DFT results

Compound	Space group	System	Functional	Result
gallium monoarsenide (GaAs)	F-43m	Si on As's site at the As core of the 30° Shockley partial, Burgers vector 1/6⟨112⟩, line along ⟨110⟩, glide plane (111), core structure: glide set, with its core atoms paired along the line, one defect per 16.0 Å of line	r2SCAN meta-GGA	nearest-neighbor distance of Si in bulk, q = -1 2.37 angstrom; Löwdin charge of Si in the bulk, charge state -1 -0.07 e
germanium (Ge)	Fd-3m	Si on Ge's site at the 30° Shockley partial, Burgers vector 1/6⟨112⟩, line along ⟨110⟩, glide plane (111), core structure: glide set, with its core atoms paired along the line, one defect per 16.1 Å of line	r2SCAN meta-GGA	nearest-neighbor distance of Si in bulk, q = 0 2.42 angstrom; Löwdin charge of Si in the bulk, charge state 0 0.13 e; defect-induced volume change upon relaxation in the bulk, charge 0 -3.3 Å3